DFT results

r²SCAN predicts that GdPtSi (space group No. 109) has a distance between the nearest platinum and silicon atoms of 2.38 Å and a distance between the nearest gadolinium and platinum atoms of 3.13 Å.
r²SCAN predicts that wadeite-type Rb2ZrSi3O9 has an electron effective mass in the ab plane of 0.70 m0 and an electron effective mass along [001] of 0.57 m0.
r²SCAN + spin-orbit coupling predicts that Na2SrCl4 (space group No. 63) has a spin-splitting energy ΔE (VB) of 0.00 meV, an α (VB spin splitting) of 0.00 eV Å, an energy separation of the spin-split conduction bands of 0.00 meV and a k-linear conduction-band spin-splitting coefficient of 0.00 eV Å.
r²SCAN predicts that V2Ni13 (space group P-1) has a distance between the nearest vanadium and nickel atoms of 2.42 Å and a smallest nickel–nickel separation d_min of 2.44 Å.
r²SCAN + spin-orbit coupling predicts that NaLiPo (space group No. 62) has a spin-splitting energy ΔE (VB) of 0.00 meV, an α (VB spin splitting) of 0.00 eV Å, an energy separation of the spin-split conduction bands of 0.00 meV and a k-linear conduction-band spin-splitting coefficient of 0.00 eV Å.
r²SCAN gives V2MoCr (space group No. 216) a density of states at the Fermi energy of 0.89 per eV per atom.
r²SCAN gives ZrPd6Ag (space group No. 123) a reflectance at 450 nm of 61 %, a reflectance at 550 nm of 66 %, a reflectance at 633 nm of 55 % and a reflectance at 650 nm of 53 %.
r²SCAN predicts that K2BaPb3O8 (space group No. 160) has an atomic volume of 18.0 Å³/atom.
r²SCAN gives Mn7GaN2 (space group P4/mmm) a reflectance dip wavelength of 450 nm and a reflectivity at the dip wavelength of 40 %.
r²SCAN gives Ti2NbSnN (space group No. 63) a formation energy per atom of -0.94 eV/atom.
r²SCAN+rVV10 predicts that C15H16N2O2 (space group No. 4) has an atomic volume of 8.7 Å³/atom.
r²SCAN+rVV10 gives C10H6F4O4 (space group No. 14) a 46 component of the elastic stiffness tensor in Voigt notation of -0.7 GPa.